Calculated properties

Within r2SCAN+rVV10, Cs₈AuTl₆In₅ in R3̄, #148 is found to have a shear modulus of 8 GPa and a tensile modulus of 19 GPa. Within hybrid DFT (HSE06), Fe2GeO5 in Pbam is found to have a magnetization M of 0.00 μ_B/atom.